Simulation summary

1. Ba2Ga3Sn5 (space group C222, orthorhombic), antimony on the tin site (Sb_Sn) (site 1 of 4), on 1 of 15 sublattice sites: GGA-PBEsol unit-cell parameter a 7.379 Å, cell parameter along the b axis 7.319 Å, cell parameter along the c axis 10.36 Å, mean distance between the dopant and its 4 nearest neighbours 2.832 Å, change in cell volume per atom 0.172 %
2. Sn5Ge7 (space group P2, monoclinic), phosphorus on the germanium site (P_Ge) (site 4 of 4), on 1 of 14 sublattice sites: r²SCAN unit-cell parameter a 6.076 Å, cell parameter along the b axis 6.060 Å, cell parameter along the c axis 9.570 Å, mean distance between the dopant and its 4 nearest neighbours 2.553 Å, change in cell volume per atom 0.175 %
3. Ga2Al3As2Sb3 (space group R3m, rhombohedral), indium on the aluminum site (In_Al) (next to 3 As and 1 Sb), on 1 of 12 sublattice sites: r²SCAN unit-cell parameter a 4.240 Å, cell parameter along the c axis 51.87 Å, mean distance between the dopant and its 4 nearest neighbours 2.705 Å, change in cell volume per atom 0.986 %
4. YScO3 (space group Pnma), Fe substituting for Sc, 12.5% Fe: HSE unit-cell parameter a 5.680 Å, cell parameter along the b axis 7.883 Å, cell parameter along the c axis 5.395 Å, mean distance between the dopant and its 6 nearest neighbours 2.045 Å, change in cell volume per atom -0.973 %
5. ScTi5Co6 (space group Immm, orthorhombic): r²SCAN unit-cell parameter a 4.260 Å, cell parameter along the b axis 6.036 Å, cell parameter along the c axis 12.78 Å
6. Li2MgI4 (space group Cmmm, orthorhombic): HSE unit-cell parameter a 8.552 Å, cell parameter along the b axis 12.02 Å, cell parameter along the c axis 4.204 Å
7. Sc4Pt2PdAg (space group R-3m, rhombohedral): r²SCAN unit-cell parameter a 4.683 Å, cell parameter along the c axis 22.95 Å
8. MgZn2S2Se (space group P3m1, trigonal): r²SCAN unit-cell parameter a 3.931 Å, cell parameter along the c axis 19.41 Å